First-principles data

When Hf4O4TeS3 [Amm2, orthorhombic] is calculated with rev-vdW-DF2, the ΔE relative to the I4mm ordered structure (57% unlike pairs) is 1.320 meV/atom.